CrS2 (space group P-3m1), +1.6% biaxial strain in the (0001) plane, other dimensions held / rev-vdW-DF2 / theoretical band gap: 0.0 eV